DFT results

We ran DFT-r2SCAN on MnNp3S6 [No. 36] and found that its maximum spin moment within an atomic sphere is 4.08 μ_B and its min E(other magnetic orders) − min E(altermagnetic orders) is -8.3 meV per magnetic atom.
We ran DFT-r2SCAN on Cu5GaP [No. 123] and found that its resistivity–mean free path product along the worst axis is 11.5 ×10⁻¹⁶ Ω m².
We ran DFT-r2SCAN on CaRu(PO4)2 [C2/m] and found that its B/G ratio is 1.60, its speed of sound (longitudinal) is 6.40 km s⁻¹, its transverse acoustic velocity is 3.74 km s⁻¹, its mean sound velocity vm is 4.14 km s⁻¹, its ΘD is 537 K and its minimal lattice thermal conductivity (k_min) is 1.5 W/(m K).
We ran DFT-r2SCAN on BaGaAsF [P4/nmm] and found that its average volume per atom is 22.5 Å^3/atom.
We ran DFT-r2SCAN on Zr3MoRh2 [No. 123] and found that its average volume of zirconium atoms by Bader partitioning is 14.0 Å3, its average volume of molybdenum atoms by Bader partitioning is 21.7 Å3 and its average volume of rhodium atoms by Bader partitioning is 22.0 Å3.
We ran DFT-r2SCAN on TiV2Si6 [No. 21] and found that its Ti-site Vzz is -2.17 ×10²¹ V/m², its ηQ(Ti) is 0.09, its magnitude of CQ(Ti) is 13.0 MHz, its position of the highest-frequency peak in the titanium NQR spectrum is 2.78 MHz, its V-site Vzz is -1.75 ×10²¹ V/m² and its ηQ(V) is 0.96.
We ran r2SCAN shifted to the HSE06 gap on AgTiVO5 [No. 15] and found that its refractive index at 589 nm for light polarized almost perpendicular to the bc plane is 2.37, its real part of the refractive index for E ∥ b at 589 nm is 2.40 and its refractive index (589 nm, 4° from c) is 2.58.
We ran DFT-r2SCAN on NiPt6Si2 [No. 12] and found that its Drude plasma frequency is 4.63 eV, its rms electron group velocity at EF is 5.06 ×10⁵ m/s, its ρ·λ is 12.7 ×10⁻¹⁶ Ω m², its lowest Drude plasma frequency is 4.17 eV, its ωp,max is 4.98 eV and its product of resistivity and electron mean free path along the most favourable axis is 10.9 ×10⁻¹⁶ Ω m².
When MoRh2Ir [No. 40] is calculated with DFT-r2SCAN, the imaginary dielectric function ε2 (interband only) at 0.5 eV is 78, the imaginary dielectric function ε2 (interband only) at 0.75 eV is 63, the imaginary dielectric function ε2 (interband only) at 1 eV is 48, the imaginary dielectric function ε2 (interband only) at 1.25 eV is 42, the imaginary dielectric function ε2 (interband only) at 1.5 eV is 49 and the imaginary dielectric function ε2 (interband only) at 2 eV is 52.
When IrNb3S6 [No. 182] is calculated with DFT-r2SCAN, the DOS at the Fermi level (SOC included) is 0.24 per eV per atom and the SOC-corrected cohesive energy is 5.43 eV/atom.
When Hf2PtGa2 [No. 127] is calculated with DFT-r2SCAN, the imaginary dielectric function ε2 (interband only) at 0.5 eV is 19, the imaginary dielectric function ε2 (interband only) at 0.75 eV is 20, the imaginary dielectric function ε2 (interband only) at 1 eV is 20, the imaginary dielectric function ε2 (interband only) at 1.25 eV is 21, the imaginary dielectric function ε2 (interband only) at 1.5 eV is 22 and the imaginary dielectric function ε2 (interband only) at 2 eV is 19.
When Ca3Zn4Ge4 [No. 71] is calculated with DFT-r2SCAN, the Fermi-level density of states is 0.23 per eV per atom.
When Sc2Rh2In3 [No. 12] is calculated with DFT-r2SCAN, the imaginary dielectric function ε2 (interband only) at 0.5 eV is 49, the imaginary dielectric function ε2 (interband only) at 0.75 eV is 41, the imaginary dielectric function ε2 (interband only) at 1 eV is 31, the imaginary dielectric function ε2 (interband only) at 1.25 eV is 25, the imaginary dielectric function ε2 (interband only) at 1.5 eV is 19 and the imaginary dielectric function ε2 (interband only) at 2 eV is 15.
We ran r2SCAN shifted to the HSE06 gap on Na2BaHgF8 [No. 10] and found that its calculated absorption onset relative to the band gap is 0.05 eV, its direct-transition absorption onset at α = 10 × 10⁴ cm⁻¹ is 1.94 eV, its coefficient of direct absorption for 589 nm light is 18 per μm and its η_max of an ideal 0.5 μm thick solar cell (direct transitions only) is 31.1 %.
We ran DFT-r2SCAN on Eu2GeB2O8 [No. 60] and found that its electron band mass is 16.00 m₀.
We ran r2SCAN+rVV10 on NaAlTe2 [I4/mcm] and found that its rate of change of the band gap with pressure is -29.1 meV/GPa, its calculated volumetric deformation potential of the energy gap is 0.76 eV, its calculated dE_g^dir/d ln V is 0.62 eV and its bulk modulus of elasticity is 26.1 GPa.
We ran DFT-r2SCAN on LaCuSnS3 [No. 11] and found that its magnitude of CQ(Cu) is 9.81 MHz, its position of the highest-frequency peak in the copper NQR spectrum is 5.58 MHz, its Sn-site Vzz is -18.1 ×10²¹ V/m² and its ηQ(Sn) is 0.05.
When Na2ScBr5 [No. 63] is calculated with DFT-HSE06, the calculated minimum direct band gap is 4.21 eV and the calculated band-gap energy (incl. SOC) is 4.09 eV.
We ran DFT-r2SCAN on Y3MgNi14 [No. 160] and found that its Y 4d projected DOS at the Fermi level (states/eV per Y atom) is 0.36 and its Ni 3d projected DOS at the Fermi level (states/eV per Ni atom) is 0.79.
We ran DFT-r2SCAN on Sc2IrPtIn4 [No. 38] and found that its imaginary dielectric function ε2 (interband only) at 0.5 eV is 42, its imaginary dielectric function ε2 (interband only) at 0.75 eV is 30, its imaginary dielectric function ε2 (interband only) at 1 eV is 25, its imaginary dielectric function ε2 (interband only) at 1.25 eV is 21, its imaginary dielectric function ε2 (interband only) at 1.5 eV is 24 and its imaginary dielectric function ε2 (interband only) at 2 eV is 24.
We ran r2SCAN+U on Cr2V4O13 [No. 14] and found that its minimum V–O interatomic distance is 1.65 angstrom and its minimum Cr–O interatomic distance is 1.92 angstrom.
When CaSnI4 [P2/m] is calculated with r2SCAN with spin–orbit coupling, the Eg (r2SCAN+SOC) is 2.50 eV.
When Mn2FeI6 [C2/m] is calculated with r2SCAN+U+rVV10, the average volume per atom is 33.4 Å^3/atom.
When Ba2SrAlGe2 [No. 72] is calculated with DFT-r2SCAN, the number of electrons in occupied 4p states per Ge atom is 3.8 and the occupied Ge 4p band center relative to the Fermi level is -1.93 eV.
When Sr3AsBrCl2 [No. 123] is calculated with r2SCAN+rVV10, the number of electrons in occupied 3p states per Cl atom is 5.8 and the centre of gravity of the occupied Cl 3p states with respect to the top of the valence band is -4.41 eV.
We ran DFT-r2SCAN on Pt5GeSb [No. 123] and found that its calculated energy gap is 0.00 eV.
We ran DFT-r2SCAN on Ta6NbCo6 [No. 166] and found that its average volume of tantalum atoms by Bader partitioning is 15.3 Å3, its average volume of niobium atoms by Bader partitioning is 14.0 Å3 and its average volume of cobalt atoms by Bader partitioning is 13.1 Å3.
We ran r2SCAN+rVV10 on CsNaTcBr6 [P-31c] and found that its E(VB) − E(VB−1) in the spin channel of the valence-band maximum is 0.00 eV.
We ran r2SCAN+U on Co2Ti3V(PO4)6 [P1] and found that its number of electrons in occupied 3d states per Co atom is 7.2, its centre of gravity of the occupied Co 3d states with respect to the top of the valence band is -4.22 eV, its number of electrons in occupied 3d states per Ti atom is 1.9, its centre of gravity of the occupied Ti 3d states with respect to the top of the valence band is -5.82 eV, its number of electrons in occupied 3d states per V atom is 3.1 and its centre of gravity of the occupied V 3d states with respect to the top of the valence band is -2.97 eV.
When Ru4ZnAl5 [No. 123] is calculated with DFT-r2SCAN, the bare intraband plasma frequency ħω_p is 5.58 eV, the smallest principal Drude plasma energy ħω_p is 3.93 eV, the first (lowest) plasmon energy is 21.92 eV, the opaque-surface solar absorptance α_sol is 42 %, the T_lum (film thickness 10 nm) is 35 % and the energy width ΔE of the hyperbolic window is 0.00 eV.
We ran r2SCAN+rVV10 on Rb2UNp2S6 [No. 12] and found that its distance to the convex hull is 25 meV per atom, its E_coh per atom is 5.15 eV/atom and its calculated density is 5.28 g/cm3.
We ran DFT-r2SCAN on Ba2Mg4InSi3 [P-4m2] and found that its heat of formation is -0.35 eV/atom.